At the HSE level, L12 PtCo₃ shows a calculated bandgap energy of 0.00 eV.
At the HSE06+D3(BJ) level, rhodium dioxide in #166 shows a calculated bandgap energy of 0.00 eV.
At the PBE0 level, Ca2BN2Br in R-3m (on the lattice of Ca2BN2Cl) shows a calculated bandgap energy of 5.00 eV.
According to DFT-LDA, CsK4H5 in C2/m (-1.5% biaxial strain in the (001) plane, other dimensions held) has a calculated bandgap energy of 2.50 eV.
At the GGA-PBEsol level, Hg2SiS4 in I-42m shows a calculated bandgap energy of 1.19 eV.
At the HISS level, K₂Na₂TiTe₄ in #21 (under biaxial strain of -1% in the (100) plane) shows a calculated bandgap energy of 2.39 eV.
According to DFT-LDA, Cu2ZnCdV2O8 in C2/m (+3% biaxial strain in the (001) plane) has a calculated bandgap energy of 1.25 eV.
At the TPSSh level, KH₂N in #11 shows a calculated bandgap energy of 3.45 eV.
At the HSE level, YTi2Al6 in P6/mmm shows a calculated bandgap energy of 0.00 eV.
At the HSE level, V₂NiSi₂ in #127 (fixed Ti₂NiSi₂ cell) shows a calculated bandgap energy of 0.00 eV.
At the r2SCAN+D4 level, InGa3As2Sb2 in Amm2 shows a calculated bandgap energy of 0.00 eV.
According to r2SCAN+rVV10, Ba₂CuO₃ in #71 (+1% strain along [001], no Poisson relaxation) has a calculated bandgap energy of 0.00 eV.